DFT results

monoclinic Ti4GeSi3 (space group P21/m, No. 11)
functional: r2SCAN
stiffness coefficient c46: 2.9 GPa

olivine-type sodium tetrachlorozincate
functional: r2SCAN
electron effective mass along c: 0.45 mₑ
electron effective mass along the b axis: 0.48 mₑ
effective electron mass in the a direction: 0.51 mₑ

hexagonal Mn10Ge3Si3 (space group P-62m, No. 189)
functional: r2SCAN
minimum Mn–Mn interatomic distance: 2.41 Å
dNN(Mn–Si): 2.45 Å
dNN(Mn–Ge): 2.46 Å

trigonal Ti3TaIn2C2 (space group P3m1, No. 156)
functional: r2SCAN
stiffness coefficient c11: 311 GPa
stiffness coefficient c12: 72.1 GPa
stiffness coefficient c13: 81.0 GPa
stiffness coefficient c33: 272 GPa
stiffness coefficient c44: 103 GPa
stiffness coefficient c14: -3.5 GPa